Q: What does r²SCAN+rVV10 with HSE06 band edges give for N on Se's site in Ag2In2SeS3 (C2) (in the growth that favours it most)?
A: The formation energy with the Fermi level at midgap is 3.58 eV.

Q: What does r²SCAN+U give for a Mn$_2$CaO$_4$ marokite(010) slab (terminated by 2 O, with 2 Mn beneath)?
A: The sphere-integrated magnetic moment of the topmost manganese atoms is 3.03 Bohr magnetons.

Q: What does hybrid DFT (HSE06) give for SnO (Pmn21)?
A: The calculated E$_g$ (monolayer) is 3.38 eV.

Q: What does DFT (r2SCAN) give for a SnIn$_3$Ba$_2$(100) slab (Cm) (terminated by a half-occupied layer of Ba, with Ba and In beneath)?
A: The work function φ is 2.08 eV.

Task: estimate the r²SCAN+rVV10 with HSE06 band edges result for Al vacancy in Cu2Al2Te3S (C2) (remark: further charges may be stable).
Answer: number of unpaired electrons per defect of charge 0 3, number of unpaired electrons per defect of charge -1 2 and number of unpaired electrons per defect of charge -3 0.00

Task: estimate the r²SCAN with HSE06 band edges result for F on O's site in Bi2O2(SeO4) (Ccce) (site 8h at 0.25 0 0.01, in equilibrium with the phases into which the crystal would decompose).
Answer: formation energy with the Fermi level at midgap 0.40 eV

Task: estimate the DFT (r2SCAN) result for a Ho$_2$CuS$_2$O$_{14}$Te$_2$(011) slab (P$\bar{1}$) (terminated by a half-occupied layer of O, with a half-occupied layer of S$_2$O$_2$, O, a half-occupied layer of O and Ho beneath, from the bulk band edges) (remark: 4f levels left out).
Answer: EA 6.99 eV

Q: What does r²SCAN with HSE06 band edges give for a vacancy on the Ba sublattice (V$_{\mathrm{Ba}}$) in BiLaBa$_2$O$_6$ (C2/m) (in the growth limit that most favours this defect)?
A: The E$_f$(q = +4, E$_F$ = E$_{VBM}$) is 1.13 eV, the E$_f$(q = +2, E$_F$ = E$_{VBM}$) is 1.97 eV, the E$_f$(q = +1, E$_F$ = E$_{VBM}$) is 2.79 eV and the E$_f$(q = -2, E$_F$ = E$_{VBM}$) is 5.88 eV.

Task: estimate the r²SCAN+rVV10 with HSE06 band edges result for Al substituting for Mg (Al$_{\mathrm{Mg}}$) in ZnMgTe$_2$ (P$\bar{4}$m2) (in the growth limit that most favours this defect) (remark: further charges may be stable).
Answer: E$_f$(q = +1, E$_F$ = E$_{VBM}$) -1.25 eV and E$_f$(q = -1, E$_F$ = E$_{VBM}$) 3.68 eV

Q: What does r²SCAN with HSE06 band edges give for a N interstitial (N$_{\mathrm{i}}$) in MgCN$_2$ (R$\bar{3}$m)?
A: The E$_{ZPL}$ (electron capture, initial charge 0) is 2.63 eV, the lattice relaxation energy for electron capture by the 0 charge state is 1.37 eV, the luminescence peak if a centre of charge 0 captures an electron radiatively is 1.26 eV and the emission FWHM at room temperature for electron capture in charge state 0 is 0.93 eV.

Task: estimate the r²SCAN with HSE06 band edges result for a Zr interstitial (Zr$_{\mathrm{i}}$) in ZrMg$_6$O$_8$ (Fm$\bar{3}$m) (remark: further charges may be stable; The perfect crystal gains by a distortion that a defect or a carrier set off in another calculation, so it is probably unstable at 0 K, and these numbers are for the undistorted form).
Answer: number of unpaired electrons per defect of charge +4 0.00, number of unpaired electrons per defect of charge +3 1, number of unpaired electrons per defect of charge +2 2, number of unpaired electrons per defect of charge +1 3 and number of unpaired electrons per defect of charge 0 2

Task: estimate the r²SCAN+rVV10 result for a statistically disordered mixed crystal of ZnTe$_{0.889}$S$_{0.111}$ (F$\bar{4}$3m).
Answer: cell volume per atom 27.0 Å³/atom